{"compound": "Ag2Cu3 intermetallic", "space_group": "R-3m", "method": "LDA", "computed energy gap [eV]": 0.00}
{"compound": "calcium ruthenium niobium oxide (Ca2RuNbO6)", "space_group": "I4/m", "method": "r2SCAN", "computed energy gap [eV]": 0.00}
{"compound": "ordered PbS0.5Se0.5", "system": "2D slab, in-plane uniaxial ε = +2%, ⊥ shortest lattice translation", "method": "PBE", "total energy per atom referenced to zero strain [meV per atom]": 1.301, "uniaxial stress (tension positive) [N/m]": 0.413}
{"compound": "Ge2 Nb1 O6 Sc1", "space_group": "Amm2", "method": "MACE-MPA-0 (machine-learned potential)", "volume [Å3/atom]": 14.3}
{"compound": "ordered Hf0.5Ti0.5C", "space_group": "C2/m", "system": "biaxially strained by +2.4% in the (100) plane", "method": "PBEsol", "density of electronic states g(E) within roughly 0.2 eV on either side of the Fermi level [states/eV per atom]": 0.152, "total energy per atom referenced to zero strain [meV per atom]": 19.97, "mean in-plane normal stress in the tension-positive convention [GPa]": 11.71}
{"compound": "PbCu2 intermetallic", "space_group": "I4/mmm", "system": "lattice parameters set to MgCu2 values", "method": "PBEsol", "density of electronic states g(E) within roughly 0.2 eV on either side of the Fermi level [states/eV per atom]": 0.380, "mean Fermi velocity ⟨v_F⟩ [10⁵ m/s]": 9.288}
{"compound": "tin bismuth telluride (SnBi2Te4)", "system": "2D slab", "method": "revPBE", "remark": "doubtful", "computed lowest direct bandgap [eV]": 1.004}
{"compound": "AuCoF3", "space_group": "R-3c", "method": "PBE+U", "volume [Å3/atom]": 13.4}